- PdZn₅ [Amm2]: DFT (PBEsol) lowest zone-center optical phonon frequency (negative if imaginary) 70.84 cm⁻¹
- Ti₆TaIn₅ [Cmmm], (010) face, 19.7 Å film: vdW-DF2 N(E) within ~0.2 eV of EF 1.107 states/eV per atom
- Ta2Mo5 [I4/mmm]: DFT (PBEsol) (remark: without LO-TO splitting) highest optical phonon frequency at Γ 269 cm⁻¹
- NaAgGaBO₄ [I4̄]: DFT (PBEsol) ΔHf -1.74 eV atom⁻¹
- Zr4InC2S [P-6m2]: r2SCAN+D3(BJ) ΔHf -1.27 eV atom⁻¹
- La₂Hf₂O₅Se₂ [I4/mmm]: N12 (remark: doubtful: it includes the strain energy of another functional's geometry) ΔHf -3.09 eV atom⁻¹
- Ba₆Mg₅Ag [Cmmm]: DFT (PBEsol) volume 37.9 Å3/atom
- BaLa₂MnS₅ [I4/mcm], Zr substitutional on La (ZrLa), 1 in 8: DFT (PBEsol) (remark: not the ground state) a-axis length 7.815 Å, cell parameter along the c axis 13.40 Å, mean distance between the dopant and its 8 nearest neighbours 2.784 Å, relative change in volume per atom -2.511 %
- CsTaP₂O₈ [C2/m]: HSE06 hybrid DFT P–neighbour distance averaged over the 4 closest atoms 1.529 Å
- In₅CN₄ [I4/m]: r2SCAN meta-GGA optical reflectance for 589 nm light 17.43 %, RI at 589 nm 2.325, extinction coefficient at 589 nm 0.455, RI at 193 nm 1.488, extinction coefficient at 193 nm 2.244
- WVO₄ [I4₁md], N substitutional on O (N(O)) (next to 2 V and 1 W), 12.5% N: r2SCAN-L N(E) within ~0.4 eV of EF 0.360 states/eV per atom
- Co₂AlSi₂ [P3̄m1], Sn substitutional on Co (SnCo), 1 in 12: r2SCAN meta-GGA ΔE_sub 4.51 eV